Computed values

| crystal | case | theory | remark | lowest-formation-energy charge state across the whole amorphous InGaZnO4 band gap [e] |
|---|---|---|---|---|
| Hf on Ga's site near the interface of amorphous HfO2 on amorphous InGaZnO4 | 2.2 Å into the amorphous InGaZnO4 from interface 1, at a site bonded to 5 O | r²SCAN | one site in one model; shallow levels aren't counted | 1 |
| near-interface Al_Ga in an a-Al2O3/a-InGaZnO4 stack | 0.4 Å into the amorphous InGaZnO4 from interface 1, at a site bonded to 4 O | TASK | one site in one model; shallow levels aren't counted | 0.00 |
| interstitial Zn near the interface of amorphous SiO2 on amorphous InGaZnO4 (model 2) | 0.0 Å into the amorphous InGaZnO4 from interface 1, bonded to 4 O at charge +2 | HISS | one site in one model; shallow levels aren't counted; includes a wider rearrangement of the stack; the defect moves or rebonds away from this site | 2 |